DFT results

We ran RPBE//rev-vdW-DF2 on the reaction Rh(CH2CHCH2)* → Rh* + CH2CHCH2* on Rh(111) (remark: this method puts whole depositions too far uphill) and found that its reaction energy (each species adsorbed separately) is 0.56 eV.

We ran r²SCAN-D4//ωB97X-D3(BJ) on the gas-phase ion-pair formation e⁻ + Zn(CH2Ph)Cl → ZnCl⁻ + CH2Ph⁺ + e⁻ (remark: not checked against measurements) and found that its thermochemical threshold energy at 0 K is 7.72 eV.